Simulation summary

At the DFT-PBEsol level, V₄TiC₄ in No. 87 shows a N(E) within ~0.2 eV of EF of 0.571 states/eV per atom, a VRH shear modulus G of 166.2 GPa, a Young's modulus E in the Hill approximation of 407.1 GPa, a c11 of 473.0 GPa, a c12 of 106.8 GPa and a c13 of 124.2 GPa.
According to hybrid DFT (HSE06), MoPd₂ in No. 71 has a N(E) within ~0.2 eV of EF of 0.496 states/eV per atom and a ⟨vF⟩ of 5.991 10⁵ m/s.
At the DFT (r2SCAN) level, Pt₅InP in No. 123 shows a N(E) within ~0.2 eV of EF of 0.176 states/eV per atom.
According to rev-vdW-DF2, HfTaNbC₃ in No. 156 has a N(E) within ~0.2 eV of EF of 0.289 states/eV per atom.
At the DFT (r2SCAN) level, LaCuZn₂ in No. 160 shows a N(E) within ~0.2 eV of EF of 0.706 states/eV per atom, a ⟨vF⟩ of 4.075 10⁵ m/s, an unscreened plasma energy averaged over polarisation directions of 4.584 eV, an in-plane Drude plasma frequency of 5.109 eV, a ħω_p,c of 3.293 eV and a mean ρ0 × λ over crystal directions of 14.02 10⁻¹⁶ Ω m².
At the LAK level, TiIrPtAu in No. 47 (cell parameters taken from TiIrPtNi) shows a N(E) within ~0.2 eV of EF of 0.299 states/eV per atom and a ⟨vF⟩ of 3.559 10⁵ m/s.
According to DFT-PBEsol, NbNiCuAl in No. 187 has a N(E) within ~0.2 eV of EF of 0.467 states/eV per atom, a VRH shear modulus G of 89.22 GPa, a Young's modulus E in the Hill approximation of 230.0 GPa, a c11 of 297.6 GPa, a c12 of 124.6 GPa and a c13 of 112.1 GPa.
At the optPBE-vdW level, Hf₂V₃Co in No. 166 (uniaxial strain ∥ [112̄0]: +1%) shows a N(E) within ~0.2 eV of EF of 0.857 states/eV per atom, an E_strain of 0.639 meV/atom and a σ_uniaxial (tensile > 0) of 1.404 GPa.